DFT results

adsorbed hydrogen atom on a ruthenium (10-15) surface already bearing 2.4 acetylacetonate groups per square nanometer, 1.69 nm² cell, acac: acetylacetonate / RPBE//rev-vdW-DF2 (remark: the same calculation in rev-vdW-DF2 missed its lab check on clean surfaces) / formation energy referenced to gas-phase H<sub>2</sub> -0.41 eV
(101)-oriented alpha-cristobalite SiO<sub>2</sub> with 4.9 Q3 Si-OH surface sites per nm², band of the Si-O stretch of OH bonded to Hf and Si (mixed with the torsion of OH bonded to Si; 2 modes per cell) at the reacting site before the step Hf-O-H* + InMe3 → Hf-O-InMe2* + CH4 (earlier: HfCl4 binds at O-H and loses Cl as HCl, then H2O replaces the grafted group's Cl with OH, releasing HCl (three times)), 1.6 nm² per periodic cell / r2SCAN+rVV10 (remark: not checked against measurements) / infrared intensity per cell for polarization perpendicular to the surface 35 km/mol
aqueous-phase reaction of F⁻ with Si(SiH<sub>3</sub>)F<sub>2</sub>-SiH<sub>3</sub> (Si cluster model) that breaks the Si-Si bond, with 1 more explicit water and 1 M etchant, adduct-forming associative path / ωB97M-V/SMD//B3LYP-D4 (remark: this method missed its lab check; with so few waters the separated reactants lie too high, so the etchant seems too reactive) / Gibbs free energy of the reactant complex relative to the separated reactants at 25 °C 27.7 kJ/mol / Gibbs free energy of the first intermediate (adduct) relative to the separated reactants at 25 °C -56.0 kJ/mol / relative free energy of the bond-cleaved second intermediate bearing a new group on its center (25 °C, sum of isolated reactants set to zero) 2.7 kJ/mol / relative free energy of the product complex (PC) at 25 °C, with the sum of the isolated reactants set to zero -168.5 kJ/mol
gas-phase protolysis Co(tmeda)Cl2 + (CH3)2NNH2 → Co(CH3N(CH3)NH)(tmeda)Cl + HCl, tmeda: tetramethylethylenediamine / ωB97X-D3(BJ) / Co–Cl interatomic distance for the bond that reacts in the first reactant 2.21 angstrom / MBO(Co–Cl) for the reacting bond in the first reactant 0.85 / Hirshfeld partial charge on the Co atom of the first reactant 0.26 e / R_H–N (reacting bond in reactant 2) 1.01 angstrom / BO_Mayer(H–N) of the reacting bond in reactant 2 0.99
non-crystalline Ga-Zn oxide of metal composition Ga:Zn = 5:1, Ga atom (bonded to 4 O; to 5 O without the defect; 2.54 Å from the defect) at interstitial H (charge -1; as a hydroxyl; nearest metals Ga at 2.4 Å, Ga at 2.5 Å, Ga at 2.6 Å, Ga at 3.1 Å and Ga at 3.2 Å) / r²SCAN (remark: not checked against measurements; a learned potential made the glass; metals trap two of the electrons; includes a lasting rearrangement of the glass; without the cell's charged background, about 0.2 eV higher per unit of positive charge; with the core hole its sign may differ) / Ga 1s binding energy shift in the initial-state approximation, relative to the Ga mean in the pristine film 0.35 eV / change in the atom's initial-state Ga 1s binding energy on introducing the defect 0.23 eV
ordered Hf<sub>0.5</sub>Zr<sub>0.5</sub>O<sub>2</sub> in Pc, H–C complex (H<sub>i</sub>–C<sub>O</sub>), on the O sublattice with 2 Hf and 2 Zr neighbours, average bond length 2.19 Å, total magnetization 1 μB for q = 0 and 0 μB for q = -1, in a metastable structure at q = 0 / r²SCAN (remark: one charge is never the lowest (negative U); such values missed their lab check) / PL FWHM (0 K, electron capture, initial charge 0) 0.50 eV
theta-Al<sub>2</sub>O<sub>3</sub>, vacancy–Mg complex (Va<sub>O</sub>–Mg<sub>Al</sub>), charge 0, spin 1/2, on the O site with 3 Al at a mean 1.83 Å and the Al site with 6 O at a mean 1.93 Å, about C1 symmetry, nucleus: Al with 3 O at 1.74 to 1.78 Å, with the most spin / HSE (remark: this charge is never the stable one; the isotropic part lacks core polarization) / a<sub>iso</sub>(²⁷Al) 529 MHz / ²⁷Al anisotropic hyperfine constant b (A∥ = a + 2b) 31.0 MHz
Co in Fm-3m, kink in the close-packed A ledge with a square microfacet on the (111) surface plane, vicinal model: unreconstructed (659), interkink distance = 8.6 Å, terrace width = 8.1 Å, Co site average for coordination 10 within 2.94 Å / GGA-PBEsol / displacement u<sub>⊥</sub> from the bulk lattice site (normal to the vicinal plane, positive outwards) 0.04 angstrom / mean bond-length relaxation (d − d<sub>bulk</sub>)/d<sub>bulk</sub> -0.1 % / occupied d-band center relative to the Fermi level -2.14 eV / site-resolved magnetic moment 1.69 Bohr magnetons
amorphous In-Zn oxide (In:Zn = 1:1), O atom (neighbours Zn at 1.89 Å (which has 3 O), Zn at 1.99 Å (4 O), Zn at 2.10 Å (6 O), In at 2.19 Å (6 O); 2.65 Å from the defect) at an O vacancy (charge 0; the missing O was bonded to 1 In and 3 Zn; nearest metals In at 1.9 Å, Zn at 2.0 Å, Zn at 2.3 Å, Zn at 2.4 Å and In at 2.9 Å) / r2SCAN ΔSCF (remark: not checked against measurements; a learned potential made the glass; it may ionize in a larger cell) / O 1s core-level binding energy shift relative to the O average in the defect-free film 0.08 eV
fluorinated bixbyite In2O3(111), with 3.4 bridging F per nm², etch step *InF + HF(g) → *InF-F + H (on 1 O) (HF splitting its H-F bond), at a site with one In that starts bonded to O at 2.15, O at 2.16, O at 2.20, O at 2.25, O at 2.27 and F at 2.28 Å, 1.78 nm² cell / HSE06-D3(BJ)//r2SCAN+rVV10 (remark: not checked against measurements) / ΔE<sub>ads</sub> prior to reaction (< 0 when bound) -1.09 eV / E(product) − E(separated reactants) -1.09 eV
non-crystalline Ga-Zn oxide of metal composition Ga:Zn = 1:2, Zn atom (bonded to 3 O; to 4 O without the defect; 1.95 Å from the defect) at an O vacancy (charge 0; the missing O was bonded to 1 Ga and 3 Zn; nearest metals Zn at 1.4 Å, Ga at 1.7 Å, Zn at 1.9 Å, Zn at 2.4 Å and Zn at 3.4 Å) / r²SCAN (remark: not checked against measurements; a learned potential made the glass; with the core hole its sign may differ) / Zn 1s binding energy shift in the initial-state approximation, relative to the Zn mean in the pristine film 0.58 eV / change in the atom's initial-state Zn 1s binding energy on introducing the defect 0.61 eV
the reactant complex of the gas-phase protolysis InCl3 + H2O2 → In(OOH)Cl2 + HCl, singlet / PBE0-D3(BJ)//ωB97X-D3(BJ) (remark: not checked against measurements) / enthalpy relative to the separated reactants at 298 K -70.6 kJ/mol
AlN(10-10), with one NH2 on each top Al and one H on each top N, band of the symmetric Si-C stretch of CH3 bonded to Si (the higher in wavenumber of 2 such; one mode per cell) at the reacting site after the step N-H* + SiMe3(NMe2) → N-SiMe3* + HNMe2, 0.9 nm² cell / rev-vdW-DF2 (remark: the product may have lower forms) / bond length averaged over the stretching bonds 1.890 angstrom
isolated H adatom on single-layer MoSe<sub>2</sub> / rev-vdW-DF2 (remark: the same calculation in r2SCAN+rVV10 missed its lab check on barriers) / E<sub>a</sub> for hopping along the fast-diffusion direction 1.072 eV
amorphous In-Ga-Zn oxide (In:Ga:Zn = 5:1:3), O atom (neighbours Zn at 1.98 Å (which has 5 O), In at 2.13 Å (6 O), In at 2.20 Å (4 O), In at 2.23 Å (6 O); 3.9 Å from the defect) at an O vacancy holding one H (charge -1; as H on metal; the missing O was bonded to 4 In; nearest metals In at 1.8 Å, In at 1.9 Å, In at 2.1 Å, In at 2.8 Å and Ga at 3.7 Å) / r²SCAN (remark: such values missed their lab check; a learned potential made the glass; it may ionize in a larger cell; metals trap two of the electrons, and in HSE06 such forms are almost never as stable as charge +1; the sign means little, as η is near 1) / ¹⁷O quadrupole coupling C_Q (eQV_zz/h) 3.11 MHz / η (EFG) 0.94
Sb-doped 2H-MoTe<sub>2</sub> (P63/mmc) with 1% of Te sites substituted (2.6×10²⁰ cm⁻³), periodically doped bulk layered solid, neutral dopants, cell held at the pristine r2SCAN+rVV10 size and shape, no spin-orbit interaction / LAK on r2SCAN+rVV10 geometries (remark: not checked against measurements) / Sb share of the CB edge 0.1 % / exchange splitting of the conduction band minimum (minority minus majority spin) 0.001 eV
an O vacancy near the interface of Al2SiO5 on GaN(0001), 3.0 Å into the amorphous Al2SiO5 from interface 1, the Ga face, (0001), of GaN against Al2SiO5, at a site bonded to 1 Al + 1 Si / r²SCAN (remark: one site in one model; shallow levels aren't counted; includes a wider rearrangement of the stack; a lower structure may be missing) / stable charge state at the VBM of GaN 2 e / stable charge state at the CBM of GaN 0.00 e
aqueous-phase conversion of [Rh(H<sub>2</sub>O)<sub>6</sub>]³⁺ to [Rh(C<sub>2</sub>H<sub>7</sub>NO)(H<sub>2</sub>O)<sub>4</sub>]³⁺ by uptake of neutral C<sub>2</sub>H<sub>7</sub>NO and loss of 2 H<sub>2</sub>O, ligand, in any protonation state: ethanolamine / LC-ωPBE-D3(BJ)/SMD//B3LYP-D4 with no outer waters (remark: the same calculation in ωB97M-V/SMD missed its lab check; the method's mean absolute error on like measurements is 10.4 log units; a structure keeps a stray imaginary mode) / common logarithm of the equilibrium binding constant at 25 °C 19.8
In diffusion along the Σ3 (112)[1-10] symmetric tilt grain boundary in bcc Mo / r²SCAN (remark: this method missed its lab check) / diffusion activation energy along [1-10], including any defect formation 3.89 eV / diffusion activation energy along [11-1], including any defect formation 3.66 eV / change in diffusion activation energy from bulk to boundary (direction of lowest activation energy) -0.45 eV / minimum Q<sub>gb</sub> plus segregation energy, relative to lattice diffusion -0.67 eV
nitrogen vacancy with added hydrogen near the interface between Si<sub>3</sub>N<sub>4</sub> and (001) silicon, within non-crystalline Si<sub>3</sub>N<sub>4</sub>, 2.1 Å from interface no. 1 / HISS (remark: one site in one model; one charge is only metastable; includes a wider rearrangement of the stack; the defect moves or rebonds away from this site; the same calculation in HSE06 missed its lab check) / E<sub>t</sub> − E<sub>v</sub> (+1/0), Si -2.38 eV / E<sub>t</sub> − E<sub>v</sub> (0/-1), Si 2.72 eV
Mo2N in I41/amd, Ge migration by the interstitial mechanism / optB86b-vdW on r2SCAN geometries (remark: not checked against measurements; the host's order may not be its lowest; the perfect host can distort, which makes this less sure; a lower, disordered structure isn't counted) / barrier to migration parallel to the (001) plane 2.13 eV / migration barrier in all three dimensions 2.67 eV / highest saddle-point energy along the Ge diffusion path relative to bulk Ge 5.92 eV
substitutional Cu on an Ga site with added H near the amorphous SiO<sub>2</sub>/amorphous InGaZnO<sub>4</sub> interface, within non-crystalline InGaZnO<sub>4</sub>, 2.8 Å from interface no. 1 / r²SCAN (remark: one site in one model; this method missed its lab check) / d(O-H), q = 0 0.988 angstrom / harmonic O-H stretching-mode wavenumber (q = 0) 3260 cm⁻¹ / anharmonic oxygen-hydrogen stretching wavenumber, charge 0 2921 cm⁻¹ / harmonic O-D stretch wavenumber at charge state 0 2373 cm⁻¹ / anharmonic O-D LVM wavenumber, q = 0 2197 cm⁻¹
polar orthorhombic (space group No. 29) Hf<sub>0.5</sub>Zr<sub>0.5</sub>O<sub>2</sub> co-substituted with Al (3.12% of cation sites) and Sc (3.12% of cation sites) plus compensating O-site vacancies (1.56% of O sites), zero pressure, single Hf<sub>15</sub>Zr<sub>15</sub>AlScO<sub>63</sub> SQS realization, lowest switching path found with all atoms free to move independently, 32 f.u. / DFT-LDA (remark: not checked against measurements) / energy barrier for polarization reversal 30.7 meV per formula unit
amorphous InGaZnO_x (In/Ga/Zn molar ratio 3/1/1), O atom (bonded to 1 In and 3 Zn; 3.70 Å from the defect) at interstitial H (charge +1; as a hydroxyl; nearest metals Zn at 2.4 Å, Zn at 2.4 Å, In at 2.7 Å, In at 2.9 Å and Ga at 3.0 Å) / r²SCAN (remark: not checked against measurements; a learned potential made the glass; without the cell's charged background, about 0.2 eV higher per unit of positive charge; with the core hole its sign may differ) / O 1s binding energy shift in the initial-state approximation, relative to the O mean in the pristine film 0.56 eV / change in the atom's initial-state O 1s binding energy on introducing the defect 0.01 eV